Calculated properties

PET-OMat, on slabs that it relaxed and DFT didn't run on monoclinic CaNi₃O₆ [C2/m, #12], face: (0 0 1) finished: ⟨γ⟩_Wulff (MLIP-only slab relaxation) = 0.60 J/m^2, area fraction of the dominant facet family in the Wulff shape (slabs relaxed by MLIP only) = 65 %, equilibrium crystal shape (ECS) flatness with MLFF-only slab relaxation = 1.01, equilibrium crystal shape (ECS) elongation from MLIP-only slab relaxations = 1.15, sphericity of the equilibrium crystal shape (MLIP-only slab relaxation) = 0.81, fraction of the equilibrium crystal shape covered by {001} facets, from slabs relaxed only with a machine-learned potential = 0.0 %
PET-OMat, on slabs that it relaxed and DFT didn't run on SrTa2O6 [P4/mmm] finished: ⟨γ⟩_Wulff (MLIP-only slab relaxation) = 0.82 J/m^2, area fraction of the dominant facet family in the Wulff shape (slabs relaxed by MLIP only) = 44 %, equilibrium crystal shape (ECS) flatness with MLFF-only slab relaxation = 1, equilibrium crystal shape (ECS) elongation from MLIP-only slab relaxations = 1.33, sphericity of the equilibrium crystal shape (MLIP-only slab relaxation) = 0.87